ScNiAl₂ (space group Cmcm, orthorhombic) | PBEsol | density 4.20 g/cm³ | energy above competing phases -47 meV/atom | states at Fermi level 0.44 per eV per atom
La₂Co₂Ge₂N (space group C2/m, monoclinic) | r2SCAN | density 7.25 g/cm³ | energy above competing phases 58 meV/atom | cohesive energy 5.03 eV/atom | states at Fermi level 0.42 per eV per atom
CaLaFeTaO₆ (space group Pc, monoclinic) | r²SCAN+U | density 6.75 g/cm³ | energy above competing phases -3 meV/atom
Cd₄BeS₅ (space group I4̄, tetragonal) | r²SCAN+rVV10 | density 4.60 g/cm³ | energy above competing phases 21 meV/atom | cohesive energy 3.31 eV/atom